When Sc₃PdAl₃Si₂ (scandium palladium aluminum silicide) (P6̄2m) is calculated with linear response in r²SCAN, the electron-phonon coupling constant λ is 0.40.
We ran a learned potential, harmonic, on a structure that the potential relaxed and DFT didn't on Sb1 Te1 Y1 (Pnma) and found that its frequency of the softest zone-centre optic mode with a machine-learning interatomic potential (negative when imaginary) is 62 cm^-1, its ML-potential frequency of the top Gamma-point phonon excluding the LO shift is 206 cm^-1, its lowest phonon frequency at cell-doubling wavevectors from a machine-learning potential (negative if imaginary) is 38 cm^-1, its largest imaginary phonon frequency from a machine-learning potential (given as negative, 0 if none) is 0 cm^-1, its maximum phonon frequency (machine-learning potential) is 206 cm^-1 and its average phonon frequency from a machine-learning interatomic potential is 121 cm^-1.
When As1 Cu1 Ga2 S2 (I4̄m2) is calculated with r2SCAN, the calculated Eg (direct) is 0.40 eV.
We ran r2SCAN on Cu2 S3 Se1 Si1 Zn1 (Pc) and found that its formation energy per atom is -0.62 eV/atom.